Simulation summary

Ca<sub>8</sub>Y (I4/mmm) was studied in r²SCAN, where its theoretical E<sub>g</sub> equals 0.00 eV.
CaYPt<sub>4</sub>In<sub>2</sub>(11-20) surface (P-6m2) (slab thickness = 4.5 Å) was studied in GGA-PBEsol, where its vacuum work function equals 3.93 eV.
Within r²SCAN, substitutional N on the O site in LaTiO<sub>3</sub> (R-3c) (1 in every 18 substituted) is found to have a unit cell dimension a of 5.573 Å, a c lattice constant of 13.59 Å, an average distance from the dopant site to its 2 nearest neighbors of 1.949 Å and a relative change in volume per atom of -0.095 %.
V substituting for Ta in Ta2GaC MAX phase (P63/mmc) (1 in 16) was studied in r²SCAN, where its N(E) within ~0.4 eV of E<sub>F</sub> equals 0.360 states/eV per atom.
Within r2SCAN-L, a neutral Sb-on-Ir antisite (site 3 of 3) in Sr2Ir4SnSb3 (P-4m2) (30-atom cell, from the pure elements) (remark: doubtful: it includes the strain energy of another functional's geometry) is found to have an energy of formation of 2.05 eV.
Within r²SCAN, YPtPdIn(110) surface (F-43m) (slab thickness = 11.8 Å) is found to have a vacuum work function of 3.63 eV.
RuRhCr<sub>2</sub>P<sub>4</sub> (Pm) was studied in GGA-PBEsol (remark: not the ground state), where its formation energy from the elements equals -0.65 eV atom⁻¹.
A two-dimensional (2D) nanosheet of PbSnSSe (Pm) (2 monolayers) was studied in rVV10 (remark: doubtful), where its VBM depth below vacuum equals 5.07 eV.
Within optPBE-vdW, Pd8AgZn2 (C2/m) (remark: doubtful: it includes the strain energy of another functional's geometry) is found to have a formation energy from the elements of -0.23 eV atom⁻¹.
A sheet of Ti2SnPtSe8 (C2/m) (2 layers) was studied in HISS, where its VBM depth below vacuum equals 6.15 eV.
ScInSe<sub>2</sub>(11-20) surface (R3m) (slab thickness = 9.6 Å) was studied in HISS+SOC (remark: doubtful: it includes the strain energy of another functional's geometry), where its γ<sub>surf</sub> equals 0.50 J/m2.
Within PET-OMat-S (machine-learned potential), Rh2NiPtGe2 (P-4m2) is found to have a Hill-averaged shear modulus G<sub>H</sub> of 59.54 GPa, a Hill-averaged Young's modulus of 160.1 GPa, a mixing enthalpy with respect to F-43m RhPtGe and F-43m RhNiGe of 10.00 meV per atom, a Hill-averaged Poisson ratio of 0.344, a polycrystalline longitudinal elastic wave velocity v<sub>l</sub> of 4.832 km s⁻¹ and a transverse acoustic velocity v<sub>T</sub> in polycrystalline form of 2.354 km s⁻¹.
Ni3Sn2Bi (Cmcm) was studied in TM (remark: doubtful: it includes the strain energy of another functional's geometry), where its formation energy from the elements equals -0.24 eV atom⁻¹.
Within SCAN, Li<sub>2</sub>RaSnSe<sub>4</sub> (I-42m) (remark: doubtful: it includes the strain energy of another functional's geometry) is found to have a formation energy from the elements of -1.31 eV atom⁻¹.
Within BEEF-vdW, a slab cut parallel to the (110) plane of TaPt<sub>5</sub> (~14 Å thick ({311} of the parent cubic lattice)) is found to have a N(E) within ~0.2 eV of E<sub>F</sub> of 0.639 states/eV per atom.
Within HSE, Hf<sub>5</sub>C<sub>4</sub>N(001) surface (I4/m) (slab thickness = 6.9 Å) (remark: doubtful: it includes the strain energy of another functional's geometry) is found to have a γ<sub>surf</sub> of 1.85 J/m2.